Computed values

- AlC3N3Cl6 [P-1]: r²SCAN+rVV10 distance to the convex hull 78 meV per atom, cohesive energy per atom 4.38 eV/atom, crystal density 2.02 g/cm^3
- CaIn2Ge [P4/mmm]: DFT-r2SCAN theoretical bandgap energy 0.00 eV